{"formula": "ScRu4Ge3", "sg": "I4/mmm", "xc": "r²SCAN", "elastic stiffness C11 [GPa]": 341, "elastic stiffness C12 [GPa]": 191, "elastic stiffness C13 [GPa]": 128, "elastic stiffness C33 [GPa]": 379, "elastic stiffness C44 [GPa]": 68.6, "elastic stiffness C66 [GPa]": 137}